## CHfMoSi in R3m, rhombohedral
SevenNet-l3i5 (machine-learned potential) results
bulk modulus: 185 GPa